Calculated properties

We ran r2SCAN on neutral Vac_Sn (6-fold site) in Sn2Ge3SiN8 [R3m] (pure-element reservoirs, 28-atom supercell) and found that its formation energy is 6.67 eV. We ran r2SCAN+SOC on neutral Mo_Ge (next to 4 Ge, 3 Mo and 1 Ta) in TaMo3Ge7Si [Pm] (periodic cell with 24 atoms) and found that its density of states within about 0.4 eV of the Fermi level is 0.251 states/eV per atom. We ran HSE06+D3(BJ) on ordered SnTe0.25S1.75 [Fmm2] and found that its hole mass (harmonic mean over directions) is 0.866 m_e and its energy of mixing from SnS2 and SnTe2 in the P42/nmc structure is 12.52 meV/atom. We ran HSE12s on Bi_Si (9-fold site) in LaNi6Si4 [P-6m2] (site fraction 1/12) and found that its density of states within about 0.4 eV of the Fermi level is 0.426 states/eV per atom. We ran r2SCAN+D3(BJ)-ATM on the (100) surface of SrPd2ZnAl [I-4m2] (4.2 Å thick) and found that its surface energy is 1.14 J/m². We ran HSE06 on Pt4SSe5Te2 [P3m1] and found that its density of states within about 0.4 eV of the Fermi level is 0.220 states/eV per atom. When the (110) surface of TiAg2Al [P4/mmm] (4.2 Å thick) is calculated with r2SCAN (remark: doubtful), the spin polarisation near the Fermi level is -1.17 %. We ran r2SCAN on the (100) surface of Zn4O3S [I-42m] (9.6 Å thick) and found that its ionization potential is 4.86 eV.